Simulation summary

We ran r2SCAN with HSE06 band edges on a vacant Sr site in scheelite-type strontium chromate(VI) (under the most favorable growth conditions for the defect) and found that its E_form (EF at midgap) is 3.47 eV.
We ran r2SCAN with HSE06 band edges on a vacant O site in 1:2 ordered perovskite barium magnesium tantalum oxide (Wyckoff position 6i (0.17, 0.83, 0.68), at the chemical potential limit that most favours the defect) (remark: further charges may be stable) and found that its E_form (EF at midgap) is -1.29 eV.